At the r²SCAN level, the neutral phosphorus vacancy (next to 4 S) in monoclinic LaTl2P2S7 [C2/m, no. 12] (24-atom cell) shows an average outward movement of the atoms coordinating the defect site of -0.397 Å and a displacement d_max of the most displaced host atom of 1.700 Å.

At the HSE06+D3(BJ) level, a neutral Sb-on-As antisite in Sb3AsTe3 [C2/m] (42-atom cell, from the pure elements) (remark: doubtful: it includes the strain energy of another functional's geometry) shows a formation enthalpy of -0.5 eV.

At the HISS level, the (100) surface of tetragonal Fe3Al4 [I4/mmm, no. 139] (7.4 Å film) (remark: doubtful: the cells may be in different spin or electronic states, so their differences needn't come from the stated change) shows a magnetization M of 1.0 μ_B/atom.

According to r²SCAN, the (001) surface of orthorhombic Fe6AlSi5 [Immm, no. 71] (5.8 Å film) has a magnetization M of 0.6 μ_B/atom.

According to HSE, TiSi2-type RuAl2 has an enthalpy of formation of -0.9 eV/atom.

According to SCAN+rVV10, A15 Mo3Ir has a density of states within about 0.4 eV of the Fermi energy of 1.000 states/eV per atom.

At the r²SCAN level, substitutional titanium on the molybdenum site in trigonal ZrNbMoN3 [P-3m1, no. 164] (1 in 8) shows a density of states within about 0.4 eV of the Fermi energy of 0.378 states/eV per atom.

According to SOGGA, the (100) surface of tetragonal Ti2Pd2In [P4/mbm, no. 127] (14.7 Å film) has a density of states within about 0.2 eV of the Fermi energy of 1.079 states/eV per atom.

At the HSE level, the (110) surface of tetragonal TaPtZn2 [P4mm, no. 99] (4.0 Å film) shows a calculated bandgap energy of 0.0 eV.

According to vdW-DF3-opt1, the (010) surface of YScO4 [Cm] (5.3 Å film) has a calculated bandgap energy of 2.2 eV.

At the r²SCAN level, trigonal Zr12ON3 [P312, no. 149] shows an enthalpy of formation of -1.2 eV/atom.

At the HSE level, substitutional tantalum on the zinc site in hexagonal ZnSe (4.17% Ta) shows a total magnetic moment per cell of 3 μB.